Computed values

At the HSE06 level, cubic La-Co-Sn compound La₃CoSn [Pm3̄m, No. 221] (biaxially strained by +1.6% in the (111) plane, cell otherwise fixed) (remark: without LO-TO splitting) shows an ω_max(Γ) of 119 cm^-1.